Calculated properties

compound	functional	surface free energy [J m⁻²]	clearing chemical potential [eV]	margin to a phase boundary [eV]
Sn in Si(001) (strain −3%, Δμ_Sb = −0.29 eV)	VASP (PBE)	0.660	-0.811	0.52